DFT results

crystal  case  functional  remark  log10 of the first-order pre-exponential factor for reaction of the adsorbed species in s⁻¹ at 250 °C  base-10 logarithm of the unimolecular rate constant from the adsorbed state in s⁻¹ at 250 °C
amorphous SiO2 with 4.1 OH per nm²  reaction O-H* + Mo(NtBu)2(NMe2)2 → O-Mo(NtBu)(NHtBu)(NMe2)2* (Mo(NtBu)2(NMe2)2 = bis(tert-butylimido)bis(dimethylamido)molybdenum), 1.45 nm² cell, gas at 10 Pa  transition-state theory on r2SCAN+rVV10  this method missed its lab check on sticking probabilities; a lower path may exist; one patch of a glass that a learned potential made; the adsorbed and transition states count from slightly different forms of the surface; the reference surface relaxed to a lower form; the slab has a lower form; with estimated vibrations  9.3  8.7
non-crystalline HfO2 with 6.7 surface OH groups per square nanometer  reaction Hf(NMe2)4 → HfC8H24N4(H)* (in which the surface's O-H bond parts, with what it took from the surface in brackets; Hf(NMe2)4 = tetrakis(dimethylamido)hafnium) at a full inhibitor layer of (diethylamino)trimethylsilane (bound by SiMe3(NEt2) + H* → SiC3H9* + C4H11N; 2.5 per nm²), less one molecule per cell,, 1.19 nm² cell, gas at 10 Pa  transition-state theory on r2SCAN+rVV10  not checked against measurements; one patch of a glass that a learned potential made; with estimated vibrations  9.9  7.0
clean ruthenium (0001) surface  reaction AlMe3 → C3H8Al* + H* (by C-H scission; AlMe3 = trimethylaluminium) at a full inhibitor layer of butanethiol (bound by BuSH → C4H9S* + ½ H2; 5.7 per nm²), 1.57 nm² cell, gas at 10 Pa  transition-state theory on r2SCAN+rVV10  not checked against measurements; a higher saddle may lie on the way; from a constrained structure, not a true saddle; other bonds change too; the inhibitors move aside, over an unknown barrier; the top may be a constrained point on the way into the layer; with estimated vibrations  10.5  -13.9